First-principles data

We ran r²SCAN+rVV10 on V₂WSe₂S₄ (space group P3m1, trigonal) and found that its absolute local spin moment on V including SOC is 0.92 μB and its net spin moment μ_S from a spin-orbit calculation is 1.95 μB per formula unit.
When Rb₂UO₂Cl₄ (space group C2/m, monoclinic) is calculated with r²SCAN+rVV10, the hole eff. mass (23° from [101]) is 1.5 m₀, the hole eff. mass (15° from [101̄]) is 11 m₀ and the m_h* (∥ b) is 34 m₀.
When CsTcHBr6 (space group P-1) is calculated with hybrid DFT (HSE06), the theoretical energy gap is 2.46 eV.
When Tb₂CuGe₄O₁₂ (space group P1̄, triclinic) is calculated with DFT (r2SCAN) (remark: 4f levels left out), the energy above the hull (EAH) is 21 meV/atom, the ρ_calc is 5.68 g/cc and the μ_net without 4f moments is 0.00 μB per formula unit.
We ran DFT (r2SCAN) on RbCdIn6 (space group P4/mmm) and found that its maximum ρλ over the transport axes is 58.3 ×10⁻¹⁶ Ω m².
When Hf₈C₂N₃ (space group C2/m, monoclinic) is calculated with DFT (r2SCAN), the mean net atomic charge of Hf from Bader analysis is 1.32 e, the mean net atomic charge of C from Bader analysis is -2.31 e and the mean net atomic charge of N from Bader analysis is -1.98 e.
When TiAsSe (space group Immm, orthorhombic) is calculated with DFT (r2SCAN), the Ti 3d electron count per atom (filled states) is 2.8, the band center ε_3d − E_F of occupied Ti states is -2.18 eV, the As 4s electron count per atom (filled states) is 1.7, the band center ε_4s − E_F of occupied As states is -10.99 eV, the As 4p electron count per atom (filled states) is 3.5 and the band center ε_4p − E_F of occupied As states is -3.31 eV.
We ran DFT (r2SCAN) on BaIrAl6 (space group P4/mmm) and found that its theoretical energy gap is 0.00 eV.